* Si(111)–OH at 100% coverage of the Si atop sites, band of the O-H stretch of weakly hydrogen-bonded OH bonded to Si (mixed with the O-H stretch of OH bonded to Si; one mode per cell) at the reacting site after the step O-H* + SiMe3(NMe2) → O-SiMe3* + HNMe2, 1.2 nm² cell: DFT-PBEsol (remark: not checked against measurements; an idealized termination; the product may have lower forms; rough, from few k-points) per-cell infrared absorption intensity summed over x and y in the surface plane 180 km/mol
* α-cristobalite SiO2(101) with 4.9 single silanols per nm², band of the antisymmetric C-H stretch of CH2 bonded to C and O (3 modes per cell) at the reacting site after the step O-H* + Hf(OEt)4 → O-Hf(OEt)3* + EtOH, 1.6 nm² cell: r2SCAN+rVV10 (remark: not checked against measurements; the product may have lower forms) per-cell infrared absorption intensity for light polarized normal to the surface 9.7 km/mol
* Ru(0001), with a quarter layer of O in hcp hollows (2×2), band of the Ru-C stretch of CH3 bonded to Ru (one mode per cell) at the reacting site after the step Pt(MeCp)Me3 → Pt(MeCp)Me2* + Me*, 1.0 nm² cell: DFT-PBEsol (remark: not checked against measurements; the product may have lower forms) per-cell infrared absorption intensity for light polarized normal to the surface 0.6 km/mol
* amorphous InGaZnO4 with 6.9 OH per nm², band of the Zn-O stretch of O bonded to Ga and Zn (mixed with the Ga-O stretch of O bonded to Ga and Zn; one mode per cell) at the reacting site after the step O-H* + O-ZnEt* → (O)2Zn* + C2H6 (earlier: ZnEt2 binds at O-H and loses Et as C2H6), 1.2 nm² cell: r2SCAN+rVV10 (remark: not checked against measurements; one small patch, and a learned potential made the glass; the product may have lower forms) per-cell infrared absorption intensity for light polarized normal to the surface 7.7 km/mol
* clean Mo(110), band of the antisymmetric N-C stretch of CH3 bonded to N (mixed with the rock of CH3 bonded to N; one mode per cell) at the reacting site after the step SiMe3(NMe2) → SiMe3* + NMe2*, 1.1 nm² cell: DFT-PBEsol (remark: not checked against measurements; the product may have lower forms) per-cell infrared absorption intensity for light polarized normal to the surface 0.0 km/mol